crystal	symmetry	case	functional	remark	ionization potential (IP) [eV]
PbCd3S4	Cm	(010) surface, 4.2 Å film	hybrid DFT (HSE06)	-	6.18
MgCd$_3$Te$_4$	Cm	(010) surface plane, 6.9 Å slab	DFT (r2SCAN)	-	5.79
Bi$_2$Se$_2$Te	-	2D sheet	DFT (r2SCAN)	doubtful	5.68
Cd$_3$ZnSTe$_3$	R3m	(11$\bar{2}$0) surface plane, 8.8 Å slab	hybrid DFT (HSE06)	-	5.93
InAlSe3	R3m	sheet, 1 layer	rVV10	doubtful	6.24
Pb$_3$CdS$_4$	Imm2	(100) surface plane, 10.1 Å slab	r2SCAN+rVV10	-	5.14
SnHg$_3$Se$_4$	I$\bar{4}$2m	(100) surface plane, 15.7 Å slab	rMS-RPBEl	-	4.54
KBr$_3$	P$\bar{1}$	(010) surface plane, 12.3 Å slab	HSE12	-	6.60
LiAlSi2O6	C2/c	(001) surface, 4.9 Å film	r2SCAN+D3(BJ)	-	6.55
PbSnSSe	P2$_1$/m	(010) surface plane, 4.2 Å slab	hybrid DFT (HSE06)	-	5.18
ScAgSe$_2$	P2$_1$2$_1$2$_1$	(100) surface plane, 9.9 Å slab	HISS+SOC	-	6.09
ullmannite-type IrSbSe	-	(001) surface plane, 9.3 Å slab	DFT-PBEsol	-	4.86